At the r2SCAN+rVV10 level, the reaction O-H* + Ru(dmbd)(CO)3 → O-Ru(CO)3(dmbd·H)* (Ru(dmbd)(CO)3 = tricarbonyl(2,3-dimethylbutadiene)ruthenium) on methylated a-SiO2 representing SiOCH, with surface densities of 2.8 nm⁻² for Si-CH3 and 1.4 nm⁻² for OH (1.45 nm² supercell) (remark: one patch of a glass that a learned potential made; the slab may have a lower form) shows a H–C separation at the saddle point for the bond that forms of 1.22 Å, a Ru–O separation at the saddle point for the bond that forms of 2.97 Å, an O–H separation at the saddle point for the bond that breaks of 1.56 Å, a lower limit of the transition-state imaginary frequency of 151 cm^-1 and a ZPE contribution to the energy of the transition state measured from the separated reactants of -0.04 eV.
According to r2SCAN+rVV10, the reaction NH3(g) + CH3* → NH2* + CH4(g) (exchange with a surface group; the molecule's H atom bonds to the surface group's C atom, and the rest of the molecule stays on the surface) at a surface Ga atom on otherwise clean (11-20)-oriented GaN surface (neighbouring N site occupied by H, cell area 1.14 nm²) (remark: the saddle covers only part of the step) has a R(H-C) in the transition-state geometry, new bond of 1.27 Å, a transition-state interatomic distance of the N–H bond broken in the reaction of 1.58 Å, a transition-state interatomic distance of the Ga–C bond broken in the reaction of 2.18 Å and a lower bound on the TS imaginary frequency of 785 cm^-1.
According to r2SCAN+rVV10, the reaction O-H* + AlMe2Cl → O-AlMeCl* + CH4 (first ligand exchange) on hydroxylated monoclinic HfO2(-111), with 2.3 terminal OH and 2.3 bridging OH per nm² (1.31 nm² supercell) has a saddle-point distance R(H···C) of the bond formed in the reaction of 1.53 Å, a saddle-point distance R(Al···O) of the bond formed in the reaction of 1.89 Å, a saddle-point distance R(O···H) of the bond broken in the reaction of 1.14 Å, a saddle-point distance R(Al···C) of the bond broken in the reaction of 2.17 Å and a TS imaginary frequency (lower bound) of 1014 cm^-1.
At the r2SCAN+rVV10 level, the reaction O-H* + Ru(dmbd)(CO)3 → O-Ru(CO)3(dmbd·H)* (Ru(dmbd)(CO)3 = tricarbonyl(2,3-dimethylbutadiene)ruthenium) on monoclinic ZrO2(-111), hydroxylated (4.5 bridging OH per nm²) (1.33 nm² supercell) shows a H–C separation at the saddle point for the bond that forms of 1.30 Å, a Ru–O separation at the saddle point for the bond that forms of 2.09 Å, an O–H separation at the saddle point for the bond that breaks of 1.36 Å and a lower limit of the transition-state imaginary frequency of 1077 cm^-1.